DFT results

Ru2YSi2 [No. 139] by RPBE (remark: not checked against measurements) → ballistic conductance per area (across the (001) plane) 0.668 ×10¹⁵ S/m², ballistic conductance per area (across the (100) plane) 0.505 ×10¹⁵ S/m², ballistic conductance per area (across the (110) plane) 0.482 ×10¹⁵ S/m², ballistic conductance per area (across the (101) plane) 0.537 ×10¹⁵ S/m², ballistic conductance per area (across the (111) plane) 0.487 ×10¹⁵ S/m², ballistic conductance per area (mean over all planes) 0.557 ×10¹⁵ S/m²
V3B2 [P4/mbm], r2SCAN structure by DFT-PBEsol → ballistic conductance per area (across the (001) plane) 0.713 ×10¹⁵ S/m², ballistic conductance per area (across the (100) plane) 0.517 ×10¹⁵ S/m², ballistic conductance per area (across the (110) plane) 0.502 ×10¹⁵ S/m², ballistic conductance per area (across the (101) plane) 0.653 ×10¹⁵ S/m², ballistic conductance per area (across the (111) plane) 0.616 ×10¹⁵ S/m²
β′-ZnAg by r²SCAN + spin-orbit coupling (remark: not checked against measurements) → ballistic conductance per area (across the (001) plane) 0.917 ×10¹⁵ S/m², ballistic conductance per area (across the (110) plane) 0.897 ×10¹⁵ S/m², ballistic conductance per area (across the (111) plane) 0.951 ×10¹⁵ S/m², ballistic conductance per area (mean over all planes) 0.919 ×10¹⁵ S/m²
I [Immm], r2SCAN structure, axes a < b < c by DFT-PBEsol (remark: without dispersion, so weakly bound layers or chains may lie too far apart; the lattice has imaginary phonons at 295 K in one or more functionals) → ballistic conductance per area (across the (001) plane) 0.0299 ×10¹⁵ S/m², ballistic conductance per area (across the (100) plane) 0.734 ×10¹⁵ S/m², ballistic conductance per area (across the (010) plane) 0.328 ×10¹⁵ S/m², ballistic conductance per area (across the (110) plane) 0.647 ×10¹⁵ S/m², ballistic conductance per area (across the (101) plane) 0.685 ×10¹⁵ S/m², ballistic conductance per area (across the (011) plane) 0.294 ×10¹⁵ S/m²